DFT results

1. CsLuSeTe [R3m]: PET-MAD-S 1.6 (machine-learned potential) atomic volume 34.5 Å³ per atom
2. Cd₇S₄TeSe₂ [Cm, No. 8]: DFT-PBEsol (remark: without LO-TO splitting) maximum zone-center phonon frequency (no LO-TO splitting) 286 cm-1
3. CuAl2-type FeGe₂: PBEsol+DMFT largest persistent d-electron local moment in the paramagnet 0.930 μB, largest instantaneous d-shell magnetic moment 1.900 μB, effective mass enhancement 2.591
4. Zr₄C₃P [Pm3̄m, No. 221]: MS0 formation energy -0.82 eV per atom